Within r2SCAN+D3(BJ), InNaTe2 in R-3m (remark: doubtful: it includes the strain energy of another functional's geometry) is found to have a formation energy of -0.7 eV/atom.